At the r2SCAN+rVV10 level, Y-substituted wurtzite Al$_{0.75}$Sc$_{0.25}$N (16.7% cation-site substitution) ((0001) film, -1% biaxial strain, one Al$_{28}$Sc$_{12}$Y$_{8}$N$_{48}$ SQS) (remark: not checked against measurements) shows an a-axis length of 3.318 Å and a lattice constant c of 5.125 Å.